DFT results

1. hexagonal NaCaLuH6 (sodium calcium lutetium hydride) (P-6, No. 174), at 5 GPa: HSE06 calculated direct band gap 4.811 eV